Calculated properties

Task: estimate the r2SCAN+rVV10 result for the Mössbauer signal from 57Fe nuclei in C9H16BF4FeN5O3 (space group Cc, No. 9).
Answer: δ_IS (Fe, rel. to α-Fe) -0.24 mm/s, Fe quadrupole splitting -0.22 mm/s, principal EFG component V_zz at the Fe site -1.24 ×10²¹ V/m² and Fe quadrupolar asymmetry parameter η_Q 0.66

Task: estimate the r2SCAN result for the 57Fe Mössbauer spectrum of Y5Mg5Fe4Al12Si6 (space group P4/mmm).
Answer: δ_IS (Fe, rel. to α-Fe) 0.22 mm/s, Fe quadrupole splitting -0.66 mm/s, principal EFG component V_zz at the Fe site -3.63 ×10²¹ V/m², Fe quadrupolar asymmetry parameter η_Q 0.74 and local spin moment inside the Fe sphere 1.16 μB

Task: estimate the r2SCAN+rVV10 result for the Mössbauer signal from 57Fe nuclei in Fe2 I8 Pt1 (space group C2/m, No. 12).
Answer: δ_IS (Fe, rel. to α-Fe) 0.31 mm/s, Fe quadrupole splitting 1.07 mm/s, principal EFG component V_zz at the Fe site 5.67 ×10²¹ V/m², Fe quadrupolar asymmetry parameter η_Q 0.94 and local spin moment inside the Fe sphere 3.66 μB

Task: estimate the r2SCAN result for the Mössbauer signal from 57Fe nuclei in Co2 Fe1 Ti8 (space group C2/m, No. 12).
Answer: δ_IS (Fe, rel. to α-Fe) -0.47 mm/s, Fe quadrupole splitting 0.62 mm/s, principal EFG component V_zz at the Fe site 3.69 ×10²¹ V/m² and Fe quadrupolar asymmetry parameter η_Q 0.15